crystal, symmetry, case, method, result
scandium gallium oxide (Sc3GaO6), "R3, no. 146", lattice parameters set to In3GaO6 values, PBEsol, ⟨dNN⟩ 2.058 Å; average Sc-site bond length (6 nearest neighbors) 2.167 Å
ZrVS2Se2, Pm, "+2% uniaxial strain along [001], other dimensions held", PBE+D3(BJ), ⟨dNN⟩ 2.464 Å; shortest center-to-vertex distance in the Se coordination polyhedron 2.537 Å; distance from Se to its farthest first-shell neighbor 2.691 Å
CGe7, "P3m1, no. 156", shear strain of +4.5% between the [0001] and [1-100] directions, PBEsol, ⟨dNN⟩ 2.277 Å; shortest center-to-vertex distance in the C coordination polyhedron 1.991 Å; distance from C to its farthest first-shell neighbor 2.015 Å
GeNi2Pd2Si3, "Pm, no. 6", "-3.6% (010) biaxial strain, out-of-plane dimension fixed", PBE, ⟨dNN⟩ 2.334 Å; shortest center-to-vertex distance in the Si coordination polyhedron 2.303 Å; distance from Si to its farthest first-shell neighbor 2.699 Å
CrGe2MoS2, "P2/m, no. 10", "+3% (001) biaxial strain, out-of-plane dimension fixed", PBEsol, ⟨dNN⟩ 2.399 Å; shortest center-to-vertex distance in the S coordination polyhedron 2.257 Å; distance from S to its farthest first-shell neighbor 2.357 Å
WSSe, -, sheet, PBE, ⟨dNN⟩ 2.493 Å; out-of-plane distance between the outermost atoms 3.804 Å; lattice parameter a 3.252 Å; lattice constant b 5.772 Å; average W-site bond length (6 nearest neighbors) 2.517 Å
Ge3N4, "Fd-3m, no. 227", lattice parameters set to Si3N4 values, PBE, ⟨dNN⟩ 1.813 Å; first-shell ⟨d⟩ at the Ge site 1.866 Å
scandium bismuth indium oxide (ScBiIn2O6), "P-3m1, no. 164", lattice parameters set to YBiIn2O6 values, PBEsol, ⟨dNN⟩ 2.171 Å; average Sc-site bond length (6 nearest neighbors) 2.276 Å
ordered Cd0.5Zn0.5Te, "R-3m, no. 166", lattice parameters set to PbZnTe2 values, PBEsol, ⟨dNN⟩ 2.983 Å; average Cd-site bond length (6 nearest neighbors) 3.095 Å
ordered Hf0.2Ti0.8Se2, "P-3m1, no. 164", "+2.4% (0001) biaxial strain, out-of-plane dimension fixed", PBE+D3(BJ), ⟨dNN⟩ 2.588 Å; shortest center-to-vertex distance in the Ti coordination polyhedron 2.572 Å; distance from Ti to its farthest first-shell neighbor 2.574 Å
hafnium vanadium sulfide (HfVS4), "P-3m1, no. 164", "-3.6% (0001) biaxial strain, out-of-plane dimension fixed", rev-vdW-DF2, ⟨dNN⟩ 2.432 Å; shortest center-to-vertex distance in the S coordination polyhedron 2.377 Å; distance from S to its farthest first-shell neighbor 2.487 Å
Al2As3In2N, "Pm, no. 6", "uniaxially strained by +2.4% along [100], zero transverse strain", LDA, ⟨dNN⟩ 2.266 Å; shortest center-to-vertex distance in the As coordination polyhedron 2.429 Å; distance from As to its farthest first-shell neighbor 2.660 Å